With DFT-HSE06, we obtain for the calcium–tantalum complex (Ca_Hf–Ta_Hf) in monoclinic hafnia (charge 0, spin 1/2, about C1 symmetry, nucleus: Hf with 7 O at 2.02 to 2.36 Å, 2.04 Å from the atom with the most spin) (remark: this charge is never the stable one) a net spin on the atom (in its Voronoi cell) of -0.016 electrons, a net s spin on the atom (in its PAW sphere) of -0.001 electrons, a net p spin on the atom (in its PAW sphere) of -0.001 electrons and a net d spin on the atom (in its PAW sphere) of -0.015 electrons. With DD-PBE0 on HSE06 geometries, we obtain for a gallium substitutional on zirconium (Ga_Zr) in monoclinic zirconium dioxide (charge +1, spin 1, about C1 symmetry, nucleus: Zr with 7 O at 2.06 to 2.27 Å, 3.72 Å from the atom with the most spin) (remark: a lower, rearranged state exists) a net spin on the atom (in its Voronoi cell) of -0.020 electrons. Calculations on As on Si's site next to vanadium (V, which isn't a vacancy) on Si's site in 4H-SiC (P63mc) (4H polytype, charge +1, spin 1/2, on the hexagonal site of Si and the quasi-cubic site of Si, about Cs symmetry, nucleus: Si with 4 C at 1.86 to 1.89 Å, 3.11 Å from the atom with the most spin, mean of 2 alike) with DD-PBE0 on HSE06 geometries yield a net spin on the atom (in its Voronoi cell) of 0.009 electrons. Calculations on the gold–germanium complex (Au_Si–Ge_Si) in silicon-I (charge 0, spin 3/2, about C3v symmetry, nucleus: Si with 4 Si at 2.34 to 2.36 Å, 3.87 Å from the atom with the most spin, mean of 6 alike) with r2SCAN on HSE06 geometries (remark: the ground state is unsure) yield a net spin on the atom (in its Voronoi cell) of 0.038 electrons. Calculations on the aluminum–hydrogen complex (Al_Ti–H_i) in rutile titanium dioxide (charge -1, spin 1/2, about C1 symmetry, nucleus: Ti with 6 O at 1.97 to 2.04 Å, with the most spin) with DD-PBE0 on HSE06 geometries yield a net spin on the atom (in its Voronoi cell) of 0.596 electrons. Calculations on a cobalt substitutional on aluminum (Co_Al) in wurtzite aluminum nitride (charge -2, spin 1, about C1 symmetry, nucleus: N with 3 Al at 1.81 to 1.82 Å and 1 Co at 2.11 Å, 2.11 Å from the atom with the most spin) with r2SCAN on HSE06 geometries yield a net spin on the atom (in its Voronoi cell) of 0.012 electrons. Calculations on interstitial iron (Fe_i) in zinc blende gallium arsenide (charge +2, spin 2, about C3v symmetry, nucleus: Ga with 4 As at 2.44 to 2.51 Å, 5.12 Å from the atom with the most spin) with PBEsol on HSE06 geometries yield a net spin on the atom (in its Voronoi cell) of -0.004 electrons. Calculations on the aluminum–nitrogen complex (Al_Si–N_O) in zircon-type hafnium silicate (charge +3, spin 1/2, about C1 symmetry, nucleus: Si with 4 O at 1.62 to 1.64 Å, 3.02 Å from the atom with the most spin) with PBEsol on HSE06 geometries yield a net spin on the atom (in its Voronoi cell) of 0.001 electrons. Calculations on a tungsten substitutional on hafnium (W_Hf) in HfZrO4 (HZO) (Pc) (polar orthorhombic phase, Hf and Zr in alternate (001) planes, charge 0, spin 1, about C1 symmetry, nucleus: W with 7 O at 2.03 to 2.26 Å, part of the defect and with the most spin) with DFT-HSE06 yield a net spin on the atom (in its Voronoi cell) of 1.521 electrons, a net s spin on the atom (in its PAW sphere) of 0.070 electrons, a net p spin on the atom (in its PAW sphere) of 0.005 electrons, a net d spin on the atom (in its PAW sphere) of 1.450 electrons and a net f spin on the atom (in its PAW sphere) of 0.001 electrons. Calculations on the silicon–silicon complex (Si_N–Si_N) in β-silicon nitride (charge -1, spin 1/2, on the N site with 3 Si at a mean 1.73 Å and the N site with 3 Si at a mean 1.73 Å, about C1 symmetry, nucleus: Si with 4 N at 1.72 to 1.80 Å, 2.7 Å from the atom with the most spin) with r2SCAN on HSE06 geometries (remark: this charge is never the stable one) yield a net spin on the atom (in its Voronoi cell) of 0.151 electrons. Calculations on the cadmium–cadmium complex (Cd_In–Cd_In) in zinc blende indium phosphide (charge -1, spin 1/2, about C2v symmetry, nucleus: In with 4 P at 2.55 to 2.57 Å, 6.4 Å from the atom with the most spin, mean of 2 alike) with DFT-HSE06 (remark: probably depends on the cell's size) yield a net spin on the atom (in its Voronoi cell) of 0.007 electrons, a net s spin on the atom (in its PAW sphere) of -0.001 electrons, a net p spin on the atom (in its PAW sphere) of 0.009 electrons and a net d spin on the atom (in its PAW sphere) of 0.005 electrons. With r2SCAN on HSE06 geometries, we obtain for Mn on C's site in C (Fd-3m) (charge +1, spin 1, about C3v symmetry, nucleus: Mn with 12 C at 1.77 to 2.56 Å, part of the defect and with the most spin) a net spin on the atom (in its Voronoi cell) of 2.058 electrons.